crystal & system & theory & minimum optical phonon frequency ω$_{min}$ at the Γ point (imaginary modes negative) [cm^-1] \\
\hline
hexagonal gallium(II) sulfide & -1.5% equibiaxial strain in (0001) & MACE-MPA-0+D3(BJ) (machine-learned potential) & 24.51 \\